CrB-type tantalum monoboride, +1.5% strain along [001], no Poisson relaxation
functional: CHGNet 0.3.0 (machine-learned potential)
wavenumber of the lowest-lying optical phonon at the Brillouin zone centre (negative if imaginary): 87.83 1/cm

NbIrGa (P-62m)
functional: PBEsol
wavenumber of the lowest-lying optical phonon at the Brillouin zone centre (negative if imaginary): 94.06 1/cm
ab-plane electron-phonon resistivity at room temperature: 53.38 uOhm cm
ρph(300 K) along c: 31.23 uOhm cm
λ: 0.452
electron mean free path λ (300 K): 5.745 nm

Ag3BiS4 (C2/m)
functional: TASK
DOS near EF (about ±0.2 eV): 0.359 states/eV per atom

Al2Ga2P3Sb (C2)
functional: BEEF-vdW
average volume per atom: 23.0 Å^3/atom